Calculated properties

1. NiAuAgIn2 (P3m1, no. 156), (11-20) slab, film thickness 4.4 Å: HISS electron work function 4.42 eV
2. Ti4AuInC2 (P-6m2, no. 187), Pb_{In}, substituted fraction x = 1/4: PBEsol density of states N(E) averaged over approximately E_F ± 0.4 eV 0.583 states/eV per atom
3. TaWS3Te, Bi_{Te} in a sheet, substituted fraction x = 1/6: PBEsol density of states N(E) averaged over approximately E_F ± 0.4 eV 0.455 states/eV per atom
4. BaPdGa, (110) film, about 10 Å thick (on the ordered crystal's own axes), with Sr for the outermost Ba: r2SCAN density of states N(E) averaged over approximately E_F ± 0.2 eV 0.609 states/eV per atom
5. Zr2TiSe6, neutral Se_{Ti} in a sheet, cell size N_atoms = 36: HSE06 calculated widest DOS gap near the Fermi level E_F 1.139 eV, calculated HOMO-LUMO energy gap ΔE_HL 1.139 eV
6. Zn4HfSnO8 (P2/m, no. 10), S_{O} (next to 2 Sn and 2 Zn), substituted fraction x = 1/16: SevenNet-l3i5 (machine-learned potential) substitution energy 2.70 eV
7. Sc4CoCu3 (P4/mmm, no. 123): HSE06 (remark: doubtful: it includes the strain energy of another functional's geometry) formation energy -0.32 eV/atom
8. ScSe2, nanosheet: r2SCAN ionization energy 6.37 eV
9. Mg4Ag3Sn (R-3m, no. 166), neutral V_{Sn}, cell size N_atoms = 32: optB88-vdW density of states N(E) averaged over approximately E_F ± 0.4 eV 0.309 states/eV per atom
10. TaSn (P213), (001) surface, 8.1 Å film: optB88-vdW density of states N(E) averaged over approximately E_F ± 0.2 eV 0.603 states/eV per atom
11. La5AgIn4 (P4/mmm, no. 123), (110) slab, film thickness 10.4 Å: BEEF-vdW (remark: doubtful: it includes the strain energy of another functional's geometry) surface energy σ 0.77 J/m^2
12. Tl2InBiBr6 (R3, no. 146), I_{Br} (site 2 of 2), substituted fraction x = 1/18: PBEsol substitution energy 0.35 eV
13. Sr2Pt3PdSi4 (P-4m2): HSE06 density of states N(E) averaged over approximately E_F ± 0.4 eV 0.376 states/eV per atom
14. Ta2Co (I4/mcm, no. 140), Li_{Co}, substituted fraction x = 1/8: r2SCAN substitution energy 2.42 eV
15. Gd2SCl4 (C2/c, no. 15), (001) slab, film thickness 6.8 Å: HISS highest spin magnetic moment among all atomic sites 7.004 μB
16. FeCoPt2 (Cm, no. 8), (010) slab, film thickness 4.0 Å: vdW-DF-cx (remark: doubtful: it includes the strain energy of another functional's geometry) surface energy σ 2.72 J/m^2
17. AuInBi (C2/m, no. 12), Sn_{Bi}, substituted fraction x = 1/8: BLYP density of states N(E) averaged over approximately E_F ± 0.4 eV 0.390 states/eV per atom
18. ZnAl2SeTe3 (P1), neutral Se-on-Al antisite (site 1 of 2), 35-atom cell: r2SCAN total magnetization of the cell 1 μB, highest spin magnetic moment among all atomic sites 0.229 μB
19. β-NiB4O7, Si_{B} (site 2 of 2), substituted fraction x = 1/16: PBEsol calculated widest DOS gap near the Fermi level E_F 2.376 eV, calculated HOMO-LUMO energy gap ΔE_HL 0.000 eV
20. TiPt8 (I4/mmm), Lu substituting for Pt (next to 10 Pt and 2 Ti), 1 in 24: r2SCAN lattice parameter a 8.386 Å, unit-cell parameter c 3.945 Å, mean dopant-site bond length (CN = 12) 2.808 Å, ΔV/V (per-atom volumes) 1.702 %
21. Rh2As2TeSe (P2_1, no. 4): SCAN0 average volume per atom 18.1 Å^3/atom
22. Al4PAs3 (P-4m2, no. 115), Si_{P}, substituted fraction x = 1/4: r2SCAN (remark: doubtful) total magnetization of the cell 0.275 μB, highest spin magnetic moment among all atomic sites 0.073 μB
23. La2TiIr3Si4 (P-4m2, no. 115), neutral V_{Ir} (5-fold site), cell size N_atoms = 30: PBEsol density of states N(E) averaged over approximately E_F ± 0.4 eV 0.622 states/eV per atom
24. Co21Ga2B6 (Fm-3m, no. 225), Fe_{Co} (next to 2 B), substituted fraction x = 1/21: r2SCAN density of states N(E) averaged over approximately E_F ± 0.4 eV 0.892 states/eV per atom, spin polarization near E_F -59.29 %, total magnetization of the cell 26.24 μB, highest spin magnetic moment among all atomic sites 2.694 μB
25. Rb2PdBr4Cl2 (I4/mmm, no. 139), (101) slab, film thickness 11.8 Å: HSE06 ionization energy 6.90 eV
26. CdHg2Zn2Se5 (I-4m2, no. 119), (100) slab, film thickness 6.3 Å: LDA calculated energy gap 1.02 eV
27. Cu2CdSnS3Se (Cm, no. 8): LDA calculated widest DOS gap near the Fermi level E_F 0.252 eV, calculated HOMO-LUMO energy gap ΔE_HL 0.000 eV
28. As2Se3 (C2/m), Au substituting for As (6-fold site), 1 in 12: PBEsol (remark: doubtful: it includes the strain energy of another functional's geometry) substitution energy 1.13 eV
29. UCuGa (P6_3/mmc, no. 194), (11-20) slab, film thickness 6.9 Å: PBEsol average nearest-neighbor distance 2.662 Å, slab thickness d between the centres of the outermost atoms 4.731 Å, minimum atomic pair distance r_min 2.592 Å
30. Pd6AgAl2 (Fmmm, no. 69): optB88-vdW (remark: doubtful: it includes the strain energy of another functional's geometry) formation energy -0.53 eV/atom
31. Heusler ZrAu2In, neutral Zr_{In}, 32 atoms per supercell, pure elements as reference: BLYP (remark: doubtful: it includes the strain energy of another functional's geometry) formation energy -0.29 eV
32. Y2HfP3 (P-3m1, no. 164), Ti_{Y}, substituted fraction x = 1/8: PBEsol substitution energy 1.71 eV